Calculations on RhPd3 (space group Cmmm) with r²SCAN yield a V/N of 14.6 Å³ per atom.
With PBEsol, we obtain for BaLuCuCoO5 (space group P4mm) (remark: doubtful) a formation energy of -2.07 eV/atom.
With PET-MAD-S 1.6 (machine-learned potential), we obtain for Pb6Si3C (space group R3m) an incompressibility of 45 GPa.
With PBEsol, we obtain for HfTa4C3N (space group Cm) (+1% uniaxial deformation along [100]) a mean density of states in a window of roughly ±0.2 eV centred on E_F of 0.426 states/eV per atom, an E(ε) − E(0) of 1.421 meV atom⁻¹ and a uniaxial stress (+ tensile, − compressive) of 3.828 GPa.
With PBEsol, we obtain for ScZrNO2 (space group I212121) (remark: doubtful: two programs disagree under PBEsol) a formation energy of -2.77 eV/atom.
With SevenNet-l3i5 (machine-learned potential), we obtain for La2PtP2 (space group P6_3/mmc) a shear modulus (VRH average) of 27.20 GPa, a VRH Young's modulus of 74.21 GPa, a C11 of 135.5 GPa, a C12 of 95.17 GPa, a C13 of 66.43 GPa and a C33 of 108.4 GPa.
Calculations on BaAg2As2 (space group I4/mmm) (at 4 GPa) with HSE06 yield a mean density of states in a window of roughly ±0.2 eV centred on E_F of 0.244 states/eV per atom.
With HSE06, we obtain for Ca2ZrO2Se2 (space group I4/mmm) a crystallographic density D_x of 4.477 g/cm^3, an average distance from each atom to its closest neighbor of 2.484 Å, a unit-cell edge length a of 4.129 Å, a lattice parameter c of 15.72 Å and an average of the 9 shortest interatomic distances from the Ca site of 2.967 Å.